DFT results

Si on C's site next to Si on C's site in 4H-SiC (P63mc) (4H polytype, charge 0, on the C site with 4 Si at 1.89 Å and the C site with 4 Si at 1.88 to 1.90 Å, atom: Si with 4 Si at 2.14 to 2.16 Å, part of the defect) was studied in PBEsol ΔSCF on r2SCAN geometries (remark: such values missed their lab check; the frozen core may make Si's shifts 10 to 20% too large), where its core-level Si 2p binding-energy shift (relative to the mean over Si's sites in the perfect crystal) equals -2.75 eV.